First-principles data

1. ordered Sn₀.₅Si₀.₅O₂ (space group Cmmm, #65): DFT-LDA formation energy -2.48 eV per atom
2. ordered Ge₀.₇₅Si₀.₂₅ (space group P4̄m2, #115), -1% biaxial strain in the (100) plane: DFT-LDA computed smallest direct gap 0.472 eV